YZn2AlGa (P2221, No. 17)
functional: PET-OMat-S (machine-learned potential)
incompressibility: 77 GPa

Pd8AgGe2 (C2/m, No. 12)
functional: MACE-MPA-0 (machine-learned potential)
incompressibility: 131 GPa

Nb3Ir (Pm-3n)
functional: r²SCAN
incompressibility: 235 GPa

Ga4Al2N5P (Cm, No. 8)
functional: SevenNet-l3i5 (machine-learned potential)
incompressibility: 140 GPa

TiCr5In2 (P-4m2, No. 115)
functional: PET-OMat-S (machine-learned potential)
incompressibility: 105 GPa

ordered In0.2Ga0.8Sb (Imm2, No. 44)
functional: PET-OMat-S (machine-learned potential)
incompressibility: 41 GPa

CaAgAs (P-62m, No. 189)
functional: SevenNet-l3i5 (machine-learned potential)
incompressibility: 61 GPa

Mg2Pd (Fm-3m, No. 225)
functional: CHGNet 0.3.0 (machine-learned potential)
incompressibility: 45 GPa

Li2NbVS4 (P-6m2)
functional: r²SCAN
incompressibility: 85 GPa

NbAu2Co (P4/mmm, No. 123)
functional: PET-OMat-S (machine-learned potential)
remark: doubtful: it relaxed to a cell whose proportions differ from the given one's by over 8%
incompressibility: 164 GPa

Ni3C (P6322, No. 182)
functional: PBEsol
incompressibility: 241 GPa

Mo3NbCN2 (Imm2, No. 44)
functional: PET-OMat-S (machine-learned potential)
incompressibility: 300 GPa